DFT results

HSE06 hybrid DFT gives a Te substitutional on S in GeS$_2$ (space group I-42d) (5% Te substitution) a calculated widest gap near the Fermi level of 2.973 eV and a calculated gap between filled and empty levels of 2.973 eV. As measured, undoped GeS2 (phase not stated) has a band gap of 3.4 eV.

HSE06 hybrid DFT gives a neutral O vacancy defect (site 4 of 4) in MgTiNb$_2$O$_8$ (magnesium titanium niobium oxide) (space group C2) (24-atom host supercell) a calculated widest gap near the Fermi level of 2.898 eV and a calculated gap between filled and empty levels of 0.899 eV.